Task: estimate the SCAN+rVV10 result for HfZrTaTe<sub>6</sub> (space group Cm) (remark: doubtful: it includes the strain energy of another functional's geometry).
Answer: energy of mixing from Hf2TaTe6 and Zr2TaTe6 in the C2/m structure -0.416 meV/atom